DFT (r2SCAN) gives MgRh2Ga3 (Cmmm) a nearest neighbours (Rh–Ga) of 2.52 Å and a nearest neighbours (Mg–Rh) of 2.74 Å.

DFT (r2SCAN) predicts that Ti4Nb2Bi (C2) has a nearest neighbours (Nb–Nb) of 2.62 Å, a nearest neighbours (Ti–Nb) of 2.72 Å, a nearest neighbours (Ti–Ti) of 2.72 Å and a nearest neighbours (Ti–Bi) of 2.83 Å.

DFT (r2SCAN) gives BaNiRhSb2 (I-4m2) a nearest neighbours (Ni–Sb) of 2.57 Å, a nearest neighbours (Rh–Sb) of 2.57 Å and a nearest neighbours (Ba–Sb) of 3.64 Å.

DFT (r2SCAN) gives CePd3Ga8 (R-3m) a nearest neighbours (Pd–Ga) of 2.59 Å and a nearest neighbours (Ce–Ga) of 3.14 Å.